Computed values

When SrMg14NiO16 in P4/mmm is calculated with r2SCAN+U, the electron effective mass mn* (density of states) is 19 m_e, the effective density of states in the conduction band at 300 K is 2.1e+21 cm^-3, the E(next same-spin CB) − E(lowest CB) is 0.19 eV, the hole effective mass mp* is 0.77 m_e, the hole density-of-states effective mass is 5.2 m_e and the 300 K effective density of valence-band states NV is 3e+20 cm^-3. When C6H4Ag2N8 in No. 33 is calculated with r2SCAN+rVV10, the electron effective mass mn* (density of states) is 5.3 m_e, the effective density of states in the conduction band at 300 K is 3.1e+20 cm^-3, the energy separation between the two lowest conduction bands is 0.00 eV, the hole effective mass mp* is 7.8 m_e, the hole density-of-states effective mass is 10 m_e and the 300 K effective density of valence-band states NV is 8e+20 cm^-3. When Sr5Ti5O13 in P-1 is calculated with r2SCAN+U, the electron effective mass mn* (density of states) is 1.6 m_e, the effective density of states in the conduction band at 300 K is 5.3e+19 cm^-3, the E(next same-spin CB) − E(lowest CB) is 0.03 eV, the hole effective mass mp* is 1.1 m_e, the hole density-of-states effective mass is 2.5 m_e and the 300 K effective density of valence-band states NV is 9.9e+19 cm^-3. We ran r2SCAN+rVV10 on Cs3BeCl5 in I4/mcm and found that its electron effective mass mn* (density of states) is 0.39 m_e, its effective density of states in the conduction band at 300 K is 6.1e+18 cm^-3, its energy separation between the two lowest conduction bands is 0.70 eV, its hole effective mass mp* is 3.3 m_e, its hole density-of-states effective mass is 14 m_e and its 300 K effective density of valence-band states NV is 1.3e+21 cm^-3. We ran r2SCAN meta-GGA on KNbO3 in No. 38 and found that its electron effective mass mn* (density of states) is 0.61 m_e, its effective density of states in the conduction band at 300 K is 1.2e+19 cm^-3, its energy separation between the two lowest conduction bands is 0.28 eV, its hole effective mass mp* is 1.9 m_e, its hole density-of-states effective mass is 4.5 m_e and its 300 K effective density of valence-band states NV is 2.4e+20 cm^-3. We ran r2SCAN+rVV10 on Rb3Pm2TmSe6 in No. 12 and found that its electron effective mass mn* (density of states) is 1.3 m_e, its effective density of states in the conduction band at 300 K is 3.9e+19 cm^-3, its energy separation between the two lowest conduction bands is 0.30 eV, its hole effective mass mp* is 0.74 m_e, its hole density-of-states effective mass is 1.4 m_e and its 300 K effective density of valence-band states NV is 4.2e+19 cm^-3. When Rb3Y3SnS8 in R-3m is calculated with r2SCAN+rVV10, the electron effective mass mn* (density of states) is 0.46 m_e, the effective density of states in the conduction band at 300 K is 7.8e+18 cm^-3, the energy separation between the two lowest conduction bands is 1.94 eV, the hole effective mass mp* is 1.0 m_e, the hole density-of-states effective mass is 2.1 m_e and the 300 K effective density of valence-band states NV is 7.9e+19 cm^-3. When LuOCl in No. 166 is calculated with r2SCAN+rVV10, the electron effective mass mn* (density of states) is 4.2 m_e, the effective density of states in the conduction band at 300 K is 2.1e+20 cm^-3, the energy separation between the two lowest conduction bands is 1.58 eV, the hole effective mass mp* is 2.4 m_e, the hole density-of-states effective mass is 3.3 m_e and the 300 K effective density of valence-band states NV is 1.5e+20 cm^-3. We ran r2SCAN+rVV10 on C7H5N5 in No. 11 and found that its electron effective mass mn* (density of states) is 8.7 m_e, its effective density of states in the conduction band at 300 K is 6.5e+20 cm^-3, its energy separation between the two lowest conduction bands is 0.00 eV, its hole effective mass mp* is 2.8 m_e, its hole density-of-states effective mass is 3.3 m_e and its 300 K effective density of valence-band states NV is 1.5e+20 cm^-3. We ran r2SCAN meta-GGA on Rb3BeF5 in No. 140 and found that its electron effective mass mn* (density of states) is 0.50 m_e, its effective density of states in the conduction band at 300 K is 8.9e+18 cm^-3, its energy separation between the two lowest conduction bands is 2.22 eV, its hole effective mass mp* is 4.1 m_e, its hole density-of-states effective mass is 20 m_e and its 300 K effective density of valence-band states NV is 2.2e+21 cm^-3. We ran r2SCAN meta-GGA on Sr5Ru4O15 in No. 165 and found that its electron effective mass mn* (density of states) is 11 m_e, its effective density of states in the conduction band at 300 K is 9.8e+20 cm^-3, its E(next same-spin CB) − E(lowest CB) is 0.00 eV, its hole effective mass mp* is 4.5 m_e, its hole density-of-states effective mass is 8.0 m_e and its 300 K effective density of valence-band states NV is 5.7e+20 cm^-3. We ran r2SCAN+U on Zn3V2Si4O14 in C2/c and found that its electron effective mass mn* (density of states) is 17 m_e, its effective density of states in the conduction band at 300 K is 1.7e+21 cm^-3, its E(next same-spin CB) − E(lowest CB) is 0.00 eV, its energy separation to the opposite-spin conduction band minimum is 0.25 eV, its hole effective mass mp* is 7.0 m_e and its hole density-of-states effective mass is 7.0 m_e. We ran r2SCAN+rVV10 on Na2CeYSe4 in P2/m and found that its electron effective mass mn* (density of states) is 0.71 m_e, its effective density of states in the conduction band at 300 K is 1.5e+19 cm^-3, its E(next same-spin CB) − E(lowest CB) is 0.02 eV, its energy separation to the opposite-spin conduction band minimum is 0.09 eV, its hole density-of-states effective mass is 15 m_e and its 300 K effective density of valence-band states NV is 1.5e+21 cm^-3. When Li3Sr3La5O12 in No. 6 is calculated with r2SCAN meta-GGA, the electron effective mass mn* (density of states) is 1.3 m_e, the effective density of states in the conduction band at 300 K is 3.7e+19 cm^-3, the energy separation between the two lowest conduction bands is 0.56 eV, the hole effective mass mp* is 6.5 m_e, the hole density-of-states effective mass is 5.3 m_e and the 300 K effective density of valence-band states NV is 3.1e+20 cm^-3. We ran r2SCAN+U on KCd2MoF8 in No. 10 and found that its electron effective mass mn* (density of states) is 0.39 m_e, its effective density of states in the conduction band at 300 K is 6.1e+18 cm^-3, its E(next same-spin CB) − E(lowest CB) is 2.08 eV, its energy separation to the opposite-spin conduction band minimum is 0.07 eV, its hole effective mass mp* is 27 m_e and its hole density-of-states effective mass is 10 m_e. When CuAlSe2 in No. 84 is calculated with r2SCAN+rVV10, the electron effective mass mn* (density of states) is 1.5 m_e, the effective density of states in the conduction band at 300 K is 4.4e+19 cm^-3, the energy separation between the two lowest conduction bands is 0.00 eV, the hole effective mass mp* is 1.0 m_e, the hole density-of-states effective mass is 1.7 m_e and the 300 K effective density of valence-band states NV is 5.6e+19 cm^-3.